{"formula": "VTi2HfO8", "sg": "#47", "xc": "MACE-MPA-0 (machine-learned potential)", "minimum optical phonon frequency ω_min at the Γ point (imaginary modes negative) [cm⁻¹]": -167.4}
{"formula": "PbGe7", "sg": "Pmm2", "xc": "GFN1-xTB (tight binding)", "bulk modulus [GPa]": 64}
{"formula": "trigonal elemental selenium", "sg": "#154", "case": "under biaxial strain of -0.8% in the (10-10) plane", "xc": "PET-OMat-S+D3(BJ) (machine-learned potential)", "minimum optical phonon frequency ω_min at the Γ point (imaginary modes negative) [cm⁻¹]": 115.7}
{"formula": "SiGe7", "sg": "Cm", "case": "-1% biaxial strain in the (010) plane", "xc": "DFT (r2SCAN)", "energy difference ΔE with respect to the unstrained lattice [meV/atom]": 2.870, "mean in-plane stress σ_∥ (positive = tensile) [GPa]": -1.913}
{"formula": "Ta3Zr2CrN6", "sg": "P3m1", "xc": "PET-OMat-S (machine-learned potential)", "minimum optical phonon frequency ω_min at the Γ point (imaginary modes negative) [cm⁻¹]": 63.85}
{"formula": "L10 PdPt", "sg": "#123", "case": "under biaxial strain of -1.5% in the (001) plane", "xc": "rVV10", "electronic density of states near the Fermi level (within about 0.2 eV) [states/eV per atom]": 1.987, "energy difference ΔE with respect to the unstrained lattice [meV/atom]": 4.497, "mean in-plane stress σ_∥ (positive = tensile) [GPa]": -2.986}
{"formula": "Hf2BiKO6", "sg": "#225", "xc": "DFT-PBE", "calculated energy band gap [eV]": 0.91}
{"formula": "ordered Zr0.5Ti0.5Si", "sg": "#11", "xc": "TPSS", "electronic density of states near the Fermi level (within about 0.2 eV) [states/eV per atom]": 0.296}